| Crystal | Case | Theory | Remark | ε(+4/+2) − E_VBM(β-Ga2O3) [eV] |
|---|---|---|---|---|
| V_O–2H complex near the a-SiO2/β-Ga2O3(-201) interface | β-Ga2O3, d = 1.0 Å from interface 1 | TASK | one site in one model; the passivant doesn't stay bonded at the defect; includes a wider rearrangement of the stack; its depth differs with its charge; the same calculation in HSE06 missed its lab check | 1.46 |